r2SCAN meta-GGA predicts that interstitial C at the coincidence interface of tetragonal WSi2(110) with Ti-terminated TiN(111) (areal solute density 1/0.71 nm⁻², commensurate 4:9 surface cells, θ = 0.2°, ε(TiN) = 1.2%, 0.4%) (remark: not checked against measurements; an idealized interface, with no sites tried inside the TiN; the conductor would break within itself first) has a ΔE_FS of an interstitial solute, bulk WSi2 site to TiN fracture surface (negative if bound) of -4.84 eV.